We ran r²SCAN on monoclinic CoIr3Ru3 (Cm, No. 8) (spins 120° spiral) and found that its net magnetic moment is 0.00 μB/atom. We ran rev-vdW-DF2 on monoclinic CuI4In (C2/m, No. 12) (at 2 GPa) and found that its volume is 30.9 Å³/atom.